With r2SCAN+D4, we obtain for cristobalite-type boron phosphate in I-4 (uniaxially strained by +1% along [100], zero transverse strain) a CBM effective mass of 0.56 m0.
With DFT (LDA), we obtain for ZrHfO4 in I4_1/a (remark: doubtful) a mh* (harmonic average over directions) of 1.166 m0.